## ScNbO4 (scandium niobate) (I4_1)
hybrid DFT (HSE06) results
volume: 11.9 Å³ per atom

## NiGeS (Pbca)
Boltzmann equation in r²SCAN+rVV10 results
remark: without scattering by electrons
ratio of the best direction's lattice thermal conductivity to the worst's at 300 K by the Boltzmann equation in r2SCAN: 1.26
lattice thermal conductivity in its worst direction at 300 K by the Boltzmann equation in r2SCAN: 13.31 W/(m K)
mean lattice thermal conductivity at 300 K by the Boltzmann equation in r2SCAN: 15.03 W/(m K)

## copper scandium indium oxide Cu3ScIn2O6 (P6_3/mcm)
hybrid DFT (HSE06) results
highest vibration at Γ, without the longitudinal shift, in HSE06: 732 cm⁻¹
strength of the strongest infrared line in HSE06: 3822 km/mol per formula unit
strength per volume of all the infrared lines in HSE06: 40.34 km/mol per Å³
share of the strongest infrared line in the strength of all, in HSE06: 59 %
frequency of the strongest infrared line in HSE06: 357 cm⁻¹

## CdI2-type nickel dioxide
r²SCAN+rVV10 results
density: 5.22 g/cm³
cohesive energy: 4.46 eV/atom

## Ge4Te3Se (R3m)
r²SCAN+rVV10 results
shear modulus: 20 GPa
Young's modulus: 48 GPa

## LaRh3O6 (C2/m)
hybrid DFT (HSE06) results
theoretical least direct gap: 3.46 eV

## lutetium yttrium carbide Lu2Y2C3 (I2_13), temperature: 600, bands: hse06, carriers: holes, doping: 19
strained cells' stresses (r²SCAN) results
longitudinal modulus, as AMSET was given it: 127 GPa

## cesium zinc thallium germanide Cs6ZnTl6Ge6 (R-3m)
DFT (r2SCAN) results
magnetic moment: 0.00 μB per atom